Computed values

elemental silicon-I, gold–oxygen complex (Au_Si–O_i), charge 0, spin 1/2, about Cs symmetry, nucleus: Au with 4 Si at 2.37 to 2.43 Å, part of the defect, 2.42 Å from the atom with the most spin / hybrid DFT (HSE06) (remark: transition-metal guests' couplings missed their lab check) / isotropic ¹⁹⁷Au hyperfine coupling a -53.9 MHz / axial ¹⁹⁷Au hyperfine coupling b (A∥ = a + 2b) 19.8 MHz